Calculated properties

CuMoSbO6 (P42nm)
functional: r2SCAN+U
formation enthalpy: -1.6 eV atom⁻¹

MgIrSi₂ (No. 63)
functional: r2SCAN
formation enthalpy: -0.6 eV atom⁻¹

YPd4Ge2 (P42/mnm)
functional: r2SCAN
formation enthalpy: -0.7 eV atom⁻¹

Ba₄YIr₃O₁₂ (No. 12)
functional: r2SCAN
formation enthalpy: -2.2 eV atom⁻¹

SrSnSe₃ (No. 14)
functional: r2SCAN+rVV10
formation enthalpy: -1.1 eV atom⁻¹

La₄PrN₅ (No. 71)
functional: r2SCAN
formation enthalpy: -1.5 eV atom⁻¹

ZrTi₂TaN₄ (No. 10)
functional: r2SCAN
formation enthalpy: -1.7 eV atom⁻¹

SrMgNiGe₂ (No. 119)
functional: r2SCAN
formation enthalpy: -0.4 eV atom⁻¹